First-principles data

crystal & symmetry & system & theory & DOS within ~0.4 eV of E_F [states/eV per atom] \\
\hline
Ge2Si7C & Cm & neutral Ge vacancy (next to 2 Ge and 2 Si), 30-atom cell & GFN1-xTB (tight binding) & 0.238 \\
pyrite-type PdAs2 & - & phosphorus substituting for arsenic (P_As), 1/16 substitution & DFT (PBE) & 0.271 \\
MgLa6Al & P4/mmm, tetragonal & lead substituting for magnesium (Pb_Mg), 1/4 substitution & DFT (r2SCAN) & 1.228 \\
HfTi3Si4 & Pm, monoclinic & arsenic substituting for silicon (As_Si) (site 7 of 8), 12.5% As-doped & rev-vdW-DF2 & 0.406 \\
TaWMo2P4 & Amm2 & neutral W-on-Mo antisite (site 1 of 2), 24-atom cell & DFT (PBEsol) & 0.438 \\
TiNbRu4Al2 & P4/mmm & neutral Ti-on-Al antisite (site 2 of 2), 32-atom cell & DFT (r2SCAN) & 0.494 \\
Ti5C2N3 & I4/mmm, tetragonal & tungsten substituting for titanium (W_Ti) (next to 1 C and 5 N), 10% W-doped & DFT (PBE) & 0.383 \\
ZrTi3Si3Ge & Pm & under +2.4% of biaxial strain in the (001) plane (on the ordered crystal's own axes) & DFT (PBEsol) & 0.449 \\
linnaeite (Co3S4) & - & selenium substituting for sulfur (Se_S), 12.5% Se-doped & DFT (LDA) & 0.514 \\
WMoGe2Si2 & C2/m, monoclinic & - & DFT (PBEsol) & 0.186 \\
delta-NbH2 & - & neutral hydrogen-site vacancy (V_H), supercell size: 48 atoms & DFT (r2SCAN) & 0.334 \\
AuSbTe2 & R3m, rhombohedral & - & DFT (PBEsol) & 0.579 \\